According to HSE06, monoclinic FGeO<sub>3</sub>P in P2<sub>1</sub>/c, #14 has an ε<sub>inf</sub> of 2.76, an optical refractive index of 1.66, a birefringence of 0.072, an optical reflectivity at photon energies below E<sub>g</sub> of 0.062 and an optical polarizability of 7.44 Å³ per formula unit.

At the HSE06 level, monoclinic GeO<sub>5</sub>Pb<sub>3</sub> in P2<sub>1</sub>, #4 shows an ε<sub>inf</sub> of 4.76, an optical refractive index of 2.18, a birefringence of 0.100, an optical reflectivity at photon energies below E<sub>g</sub> of 0.138 and an optical polarizability of 20.6 Å³ per formula unit.